Calculations on the reaction RhCp(CO)* → Rh(CO)* + (Cp)* on Rh(211) with harmonic transition-state theory on rev-vdW-DF2 (remark: this method missed its lab check on barriers; an adsorbate's ring lies on the surface, and has nearly left its metal; the saddle has no imaginary mode on a rigid slab) yield a log10 k_f(200 °C) in s⁻¹ of 9.8, a log10 k_f(300 °C) in s⁻¹ of 10.3 and a log10 k_f(400 °C) in s⁻¹ of 10.7.
With harmonic transition-state theory on optB88-vdW//rev-vdW-DF2, we obtain for HfHF* → HfF* + H* on Hf/N-terminated HfN(100) (remark: the same calculation in rev-vdW-DF2 missed its lab check on barriers) a log10 k_f(200 °C) in s⁻¹ of -0.6, a log10 k_f(300 °C) in s⁻¹ of 1.9, a log10 k_f(400 °C) in s⁻¹ of 3.6 and a log10 of the reverse rate constant in s⁻¹ at 300 °C, per site at unit coverages of 8.6.
With harmonic transition-state theory on rev-vdW-DF2, we obtain for BHF(a) → BH(a) + F(a) on the Ir(100) facet (remark: this method missed its lab check on barriers) a log10 k_f(200 °C) in s⁻¹ of 4.2, a log10 k_f(300 °C) in s⁻¹ of 5.5, a log10 k_f(400 °C) in s⁻¹ of 6.5 and a log10 of the reverse rate constant in s⁻¹ at 300 °C, per site at unit coverages of 5.9.
With harmonic transition-state theory on optB88-vdW//rev-vdW-DF2, we obtain for the reaction Ru(cod)(CO)3* → Ru(cyclo[CCH2CH2CHCHCH2CH2CH])(CO)3* + H* on Ru(0001) precovered with 7.5 O per nm² (1.59 nm² cell, cod: 1,5-cyclooctadiene) (remark: the same calculation in rev-vdW-DF2 missed its lab check on clean surfaces' barriers; a ligand is bound by another atom than usual; may be too fast, as any rise to the separated fragments isn't counted) a log10 k_f(200 °C) in s⁻¹ of 5.3, a log10 k_f(300 °C) in s⁻¹ of 6.5 and a log10 k_f(400 °C) in s⁻¹ of 7.5.
With harmonic transition-state theory on optB88-vdW//rev-vdW-DF2, we obtain for dissociation of adsorbed Si2Cl6 into 2 SiCl3* on the Si-terminated (111) surface of C54-TiSi2 precovered with 3.7 CH3CH(CH3)O nm⁻² (1.36 nm² cell) (remark: the same calculation in rev-vdW-DF2 missed its lab check on clean surfaces' barriers; the surface itself rearranges; the barrier may be too high, as the path starts above the reactants' lowest state; the layer rearranges into a higher form than its reference, and a lower one may exist; only an estimate, as no saddle converged; may be too fast, as any rise to the separated fragments isn't counted) a log10 k_f(200 °C) in s⁻¹ of -6.3, a log10 k_f(300 °C) in s⁻¹ of -3.0 and a log10 k_f(400 °C) in s⁻¹ of -0.6.
With harmonic transition-state theory on RPBE//rev-vdW-DF2, we obtain for the reaction CpH* → (Cp)* + H* on Al-terminated D023-ZrAl3(110) a log10 k_f(200 °C) in s⁻¹ of 4.0, a log10 k_f(300 °C) in s⁻¹ of 5.6, a log10 k_f(400 °C) in s⁻¹ of 6.8, a log10 of the reverse rate constant in s⁻¹ at 300 °C, per site at unit coverages of 2.2 and a log10 of the reactive sticking coefficient at 300 °C of -9.0.
With harmonic transition-state theory on rev-vdW-DF2, we obtain for the reaction NiCpN* → NiN* + (Cp)* on Al-terminated NiAl(100) (remark: this method missed its lab check on barriers; no saddle, and the path may rise further) a log10 k_f(200 °C) in s⁻¹ of 9.6, a log10 k_f(300 °C) in s⁻¹ of 10.2, a log10 k_f(400 °C) in s⁻¹ of 10.6 and a log10 of the reverse rate constant in s⁻¹ at 300 °C, per site at unit coverages of 7.6.
Calculations on N(CH3)2 elimination from Mo((CH3)3CN)2(N(CH3)2)2* to Mo((CH3)3CN)2(N(CH3)2)* + N(CH3)2* on Mo(321) with a CO precoverage of 5.4 per nm² (1.67 nm² cell) with harmonic transition-state theory on RPBE//rev-vdW-DF2 (remark: the barrier may be far too high, as the path may not begin at the reactant's lowest pose; may be too fast, as any rise to the separated fragments isn't counted; the reactant is unbound in this method, so this means little) yield a log10 k_f(200 °C) in s⁻¹ of 1.8, a log10 k_f(300 °C) in s⁻¹ of 3.5 and a log10 k_f(400 °C) in s⁻¹ of 4.6.